Calculated properties

Ba2ZnSi2SO6 in P1, far pair | HSE06 | lattice constant a 7.027 Å | unit cell dimension b 7.035 Å | unit-cell edge length c 8.811 Å | d$_{min}$(S–S) 4.029 Å
Np(001) surface in Pnma, slab thickness = 8.3 Å | HSE06 (remark: doubtful: it includes the strain energy of another functional's geometry) | surface energy γ 2.21 J m⁻²
LaMnOTe$_{2}$ in C2/m, Sb$_\text{Te}$ defect (3-fold site), substitution level 1/12 | r2SCAN (remark: not the ground state) | average DOS within approximately ±0.4 eV of the Fermi level 0.213 states/eV per atom | net spin magnetization integrated over the cell 23.64 Bohr magnetons | maximum spin magnetic moment on a single atom 4.120 Bohr magnetons
Y3AsS2 in Immm, (100) surface, 5.9 Å film | mBEEF | vacuum work function 2.89 eV
CsRbSnBr6 in F-43m | PBE0@PBE | calculated bandgap 3.05 eV
Mg$_{6}$CoSn$_{2}$ in P$\bar{6}$2m, Au$_\text{Mg}$ defect (13-fold site), substitution level 1/18 | r2SCAN | substitutional energy -0.18 eV
Ta$_{2}$AlC in Cmcm | SOGGA | average DOS within approximately ±0.4 eV of the Fermi level 0.335 states/eV per atom
Zr$_{2}$AuC in P2$_{1}$/m, Va$_\text{C}$ (q = 0) defect, 32-site supercell, all Δμ = 0 relative to the elemental phases | HSE06 (remark: doubtful: it includes the strain energy of another functional's geometry) | energy of formation 2.49 eV
Sc$_{6}$As$_{5}$Se(010) surface in C2/m, slab thickness = 17.2 Å | r2SCAN-L (remark: doubtful: it includes the strain energy of another functional's geometry) | surface energy γ 1.52 J m⁻²
Zr$_{2}$CrZn in P4/mmm, Ti$_\text{Cr}$ defect, substitution level 1/8 | r2SCAN (remark: doubtful) | substitutional energy -2.79 eV
LaPdGeN in P4/nmm, (100) surface, 7.9 Å film | HSE06 | vacuum work function 2.69 eV
V$_{3}$Mo$_{2}$Pd in P4/mmm, Mo$_\text{V}$ (q = 0) defect (next to 4 Mo, 4 Pd and 6 V), 24-site supercell, all Δμ = 0 relative to the elemental phases | PBEsol | energy of formation 0.50 eV